Calculated properties

Within hybrid DFT (HSE06), AuSnBi (space group I4mm, No. 107) (on the lattice of AgSnBi) (remark: doubtful) is found to have an electronic DOS in a window of about ±0.2 eV centered on the Fermi energy of 0.382 states/eV per atom and a mean carrier speed at the Fermi energy of 9.381 10⁵ m/s.